{"formula": "Li2BaSiO4", "sg": "P6_3cm, hexagonal", "case": "300 K", "xc": "r²SCAN", "lattice thermal conductivity κL of an individual 100 nm crystallite along the a axis [W m-1 K-1]": 1.2, "b-axis lattice thermal conductivity of a single 100 nm grain [W m-1 K-1]": 1.2, "intragranular κ_lat along the c axis (grain size 100 nm) [W m-1 K-1]": 0.94}
{"formula": "Sn2B2O5", "sg": "P1, triclinic", "xc": "r²SCAN", "ion-clamped dielectric constant": 4.29, "ε_ion": 9.05, "RI": 2.07, "birefringence": 0.053, "sub-bandgap reflectance": 0.122, "electronic polarisability [Å³ per formula unit]": 14.6}
{"formula": "Pr2Ni2In", "sg": "P4/mbm, tetragonal", "xc": "r²SCAN", "superconducting transition temperature for μ* = 0.10 without 4f moments [K]": 1.6, "superconducting transition temperature for μ* = 0.16 without 4f moments [K]": 0.54}
{"formula": "Hg2CdSe2S", "sg": "Cmc21", "xc": "r2SCAN+rVV10", "average phonon frequency ⟨ω⟩ [cm⁻¹]": 124, "first-moment Debye temperature [K]": 239, "largest gap in the vibrational density of states (VDOS) [cm⁻¹]": 58, "zero-point energy [meV per atom]": 23.1, "mass-specific isochoric heat capacity at 298 K [J/(g K)]": 0.204}
{"formula": "Lu2Si2O7", "sg": "P4_32_12, tetragonal", "case": "conduction-band electrons", "xc": "r2SCAN + spin-orbit coupling", "thermoelectric power (TEP) at room temperature with doping of 1e+18 per cubic centimetre [μV/K]": -400, "thermoelectric power (TEP) at room temperature with doping of 1e+19 per cubic centimetre [μV/K]": -210, "thermoelectric power (TEP) at room temperature with doping of 1e+20 per cubic centimetre [μV/K]": -66, "thermoelectric power (TEP) at room temperature with doping of 1e+21 per cubic centimetre [μV/K]": -18}
{"formula": "θ-CuAl2", "experimental value": "formation enthalpy -9.75 kcal/mol (298 K)", "xc": "r²SCAN", "formation energy from the elements [eV atom⁻¹]": -0.16}
{"formula": "6H-CdI2", "sg": "P-3m1, trigonal", "case": "300 K", "xc": "r2SCAN+rVV10", "lattice thermal conductivity κL of an individual 100 nm crystallite along the a axis [W m-1 K-1]": 1.1, "b-axis lattice thermal conductivity of a single 100 nm grain [W m-1 K-1]": 1.1, "intragranular κ_lat along the c axis (grain size 100 nm) [W m-1 K-1]": 0.28}
{"formula": "WCl4", "sg": "P-1, triclinic", "xc": "r2SCAN+U+rVV10", "√⟨u_a²⟩ of W at 298 K [Å]": 0.122, "rms vibrational amplitude of W in the b direction at 298 K [Å]": 0.121, "W c-axis RMS displacement at 298 K [Å]": 0.122, "√⟨u_a²⟩ of Cl at 298 K [Å]": 0.148, "rms vibrational amplitude of Cl in the b direction at 298 K [Å]": 0.150, "Cl c-axis RMS displacement at 298 K [Å]": 0.147}
{"formula": "P-Cu2WS4", "xc": "r²SCAN", "remark": "signs depend on the cell's orientation", "second-order NLO tensor element d14 [pm/V]": 8.85}
{"formula": "CeS2", "sg": "Pnma", "case": "at 600 K", "xc": "r²SCAN", "median phonon mean free path for heat conduction [nm]": 10, "median phonon group velocity (heat-carrying modes) [km s⁻¹]": 2.5, "median lifetime of the phonons responsible for heat conduction [ps]": 4.1}
{"formula": "BaSb", "sg": "P-62m", "xc": "HSE06 + spin-orbit coupling", "intrinsic σ/τ at room temperature [×10¹⁸ per Ω m s]": 0.00011, "intrinsic σ/τ at 600 K [×10¹⁸ per Ω m s]": 0.042, "intrinsic σ/τ at 900 K [×10¹⁸ per Ω m s]": 0.41}
{"formula": "RbNH2SO3", "sg": "Pbca, orthorhombic", "xc": "r²SCAN", "remark": "without LO-TO splitting", "top zone-centre optical mode [cm⁻¹]": 3444}
{"formula": "WMoS4", "sg": "Amm2, orthorhombic", "xc": "r²SCAN", "remark": "signs depend on the cell's orientation", "second-order NLO tensor element d31 [pm/V]": 14.5, "second-order NLO tensor element d33 [pm/V]": -9.37, "second-order NLO tensor element d32 [pm/V]": -1.84}
{"formula": "ThSe3", "sg": "P2_1/m, monoclinic", "case": "600 K", "xc": "r2SCAN+rVV10", "frequency ω at which the normalized cumulative κL of 100 nm grains reaches 50% [cm⁻¹]": 36, "frequency ω at which the normalized cumulative κL of 100 nm grains reaches 90% [cm⁻¹]": 120}
{"formula": "Ca3Al3NbSi2O14", "sg": "P321, trigonal", "xc": "r²SCAN", "remark": "without LO-TO splitting", "top zone-centre optical mode [cm⁻¹]": 998}
{"formula": "Mg4HgS5", "sg": "R3m", "case": "holes", "xc": "r2SCAN + spin-orbit coupling", "highest power factor normalised by the relaxation time at room temperature [×10¹⁰ W/(m K² s)]": 6.7, "highest power factor normalised by the relaxation time at 600 K [×10¹⁰ W/(m K² s)]": 13, "highest power factor normalised by the relaxation time at 900 K [×10¹⁰ W/(m K² s)]": 19}